Calculated properties

DFT (r2SCAN) run on In₃Ga₄AlP₈ (space group Pm), neutral In vacancy (V(In)) (site 1 of 3), 32 atoms per supercell, pure elements as reference finished: formation enthalpy = 4.40 eV
DFT (LDA) run on KMo2AgC2 (space group P-6m2), neutral Mo vacancy, 24-atom cell, from the pure elements (remark: doubtful: it includes the strain energy of another functional's geometry) finished: formation enthalpy = 2.77 eV